{"formula": "HF-modified Ge(100) (3.1 HF nm⁻² added to the bare p(2×2) buckled-dimer surface)", "case": "recoil ejection of GeF from the surface, one run with GeF recoiling as a unit at an initial 6.811 eV along the outward normal, bound to the surface by 3 Ge–Ge bonds, its Ge starting 1.66 Å below the uppermost atom, 1.28 nm² supercell at 0 K", "xc": "r2SCAN molecular dynamics", "attractive force drawing GeF back to the surface after 143.8 fs [eV/Å]": 0.69, "attractive force drawing GeF back to the surface after 178.3 fs [eV/Å]": 0.35, "attractive force drawing GeF back to the surface after 215.8 fs [eV/Å]": 0.25}